Computed values

crystal & system & theory & remark & ΔE_B(Ru 3d5/2) relative to the substrate line [eV] & initial-state contribution to the Ru 3d5/2 core-level shift relative to the substrate peak [eV] & final-state contribution to the Ru 3d5/2 core-level shift relative to the substrate peak [eV] \\
\hline
bare RuAl(110) surface & surface Ru atom (bonded to 6 Al and 4 Ru, and to F of the adsorbate; level with the adsorbate-free surface's top heavy atom) beside reacted XeF2 (split into Xe (on Ru), F (on Al) and F (on Al and Ru)), at a coverage of 1.00/nm² & r2SCAN ΔSCF on r2SCAN+rVV10 geometries & its lab check passed, but had no case like this; other products may be lower & -0.15 & -0.01 & -0.14 \\